Calculated properties

Within LAK ΔSCF on r2SCAN geometries, a metal with a share of the trapped electrons at interstitial H (charge -1; with two electrons trapped on metals) in amorphous InGaZnO4 of low density (5.24 g/cm³) (remark: not checked against measurements; a learned potential made the glass; without the cell's charged background, about 0.2 eV higher per unit of positive charge; some sites may ionize in a larger cell; some sites aren't minima in HSE06; most sites include a lasting rearrangement of the glass; most sites are probably less stable than at charge +1) is found to have a mean In 3d core-level binding-energy shift over 35 In sites (relative to the In mean in the defect-free film) of -0.38 eV, a minimum In 3d core-level shift (CLS) across 35 In sites, referenced to the mean In binding energy in the defect-free film of -1.24 eV, a shift in In 3d core-electron binding energy (ΔCEBE) from the In average of the film without defects, maximum of 35 indium sites of 0.38 eV, a mean shift in In 3d core-electron binding energy (ΔCEBE) across the 20 sites whose first coordination shell is 3 O, measured from the In average in the defect-free film of -0.34 eV and a mean shift in In 3d core-electron binding energy (ΔCEBE) across the 13 sites whose first coordination shell is 4 O, measured from the In average in the defect-free film of -0.43 eV.